DFT results

[r2SCAN] trigonal C2CrMo (P-3m1), substitutional vanadium on the Cr site (site 1 of 2), 1 of 8 replaced: substitution energy = -0.91 eV